Computed values

Q: What does HISS+SOC give for the (100) face of tetragonal BeTl$_2$SiTe$_4$ (I$\bar{4}$2m) (t$_{film}$ = 4.2 Å)?
A: The calculated minimum direct energy gap is 0.767 eV.

Task: estimate the r2SCAN result for hexagonal CdO (P6$_3$/mmc).
Answer: calculated minimum direct energy gap 0.456 eV
In the lab, CdO (rock salt, Fm-3m) shows a smallest direct gap of 2.3 eV.

Q: What does rVV10 give for a 2D sheet of monoclinic ZrSn$_2$S$_5$Se (Cm) (1 monolayer)?
A: The calculated minimum direct energy gap is 0.726 eV.

Task: estimate the LDA result for the (001) surface of BaAsF (Cmcm) (6.5 Å film) (remark: doubtful: the gap is so narrow that the bands may be crossed or inverted).
Answer: calculated minimum direct energy gap 0.105 eV

Task: estimate the rSCAN result for tetragonal PbO$_2$ (I4/m).
Answer: calculated minimum direct energy gap 0.764 eV

Task: estimate the r²SCAN-L result for orthorhombic GaB$_4$As$_5$ (Imm2).
Answer: calculated minimum direct energy gap 0.822 eV

Q: What does HSE03 give for the (11$\bar{2}$0) face of rhombohedral AgInSe$_2$ (R3m) (t$_{film}$ = 4.3 Å)?
A: The calculated minimum direct energy gap is 2.604 eV.
When bulk AgInSe2 (I-42d) is measured, the band gap is 1.18 eV.

Q: What does HISS+SOC give for the (11$\bar{2}$0) face of rhombohedral MgBiO$_3$ (R$\bar{3}$) (t$_{film}$ = 5.6 Å)?
A: The calculated minimum direct energy gap is 3.721 eV.

Task: estimate the PBEsol result for the (110) face of tetragonal NaAuC$_2$ (P4/mmm) (t$_{film}$ = 7.9 Å).
Answer: calculated minimum direct energy gap 1.379 eV

Task: estimate the HISS+SOC result for the (010) face of orthorhombic RbC (Pnma) (t$_{film}$ = 4.7 Å).
Answer: calculated minimum direct energy gap 3.586 eV

Q: What does HSE06 give for the (110) face of tetragonal RbAgC$_2$ (P4/mmm) (t$_{film}$ = 12.6 Å)?
A: The calculated minimum direct energy gap is 3.649 eV.

Q: What does LDA give for the (11$\bar{2}$0) face of trigonal SrSn$_2$Te$_3$ (P$\bar{3}$m1) (t$_{film}$ = 11.3 Å)?
A: The calculated minimum direct energy gap is 0.446 eV.